First-principles data

| Crystal | System | Functional | Remark | Result |
|---|---|---|---|---|
| amorphous InGaZnO4 of low density (4.75 g/cm³) | O atom (bonded to 4 Zn; 2.70 Å from the defect) at an O vacancy holding one H (charge +1; as H on metal; the missing O was bonded to 2 In and 1 Zn; nearest metals In at 2.1 Å, Zn at 2.5 Å, In at 2.6 Å, Zn at 2.9 Å and Zn at 3.7 Å) | HSE06 on r²SCAN geometries | such values missed their lab check; a learned potential made the glass | C_Q(¹⁷O) 2.35 MHz |
| the gas-phase dissociative electron attachment e⁻ + FSO3H → SO2F⁻ + OH | parent molecule: fluorosulfonic acid | ωB97M-V//ωB97X-D3(BJ) | not checked against measurements | minimum energy thermochemically required for the reaction at 0 K 0.01 eV |